{"compound": "a-InGaZnO4 with OH coverage of 6.9 nm⁻²", "system": "surface Ga atom (bonded to 3 O, and to N of the adsorbate; 1.3 Å below the adsorbate-free surface's top heavy atom) beside the adsorbed product of the step O-Sn(iPr)(NMe2)2* + H2O → O-Sn(iPr)(NMe2)(OH)* + HNMe2 (earlier: Sn(iPr)(NMe2)3 binds at O-H and loses NMe2 as HNMe2), coverage = 0.86/nm2", "method": "HSE06 ΔSCF on r2SCAN+rVV10 geometries", "remark": "its lab check passed, but had no case like this; one small patch, and a learned potential made the glass; the surface is metastable, as it has a lower form; its calibration, in a metal, may not carry over; the product may have lower forms", "BE(Ga 2p3/2) relative to E_vac of the surface prior to adsorption (single-line experimental calibration) [eV]": 1122.28}
{"compound": "adsorbate-free β-Ga2O3(010)", "system": "surface Ga atom (bonded to 5 O; 1.7 Å below the adsorbate-free surface's top heavy atom) beside reacted GaMe3 (split into C2H6Ga (on O) and CH3 (on Ga)), coverage = 0.73/nm2", "method": "HSE06 ΔSCF on r2SCAN+rVV10 geometries", "remark": "its lab check passed, but had no case like this; the surface is metastable, as it has a lower form; its calibration, in a metal, may not carry over; other products may be lower", "BE(Ga 2p3/2) relative to E_vac of the surface prior to adsorption (single-line experimental calibration) [eV]": 1123.59}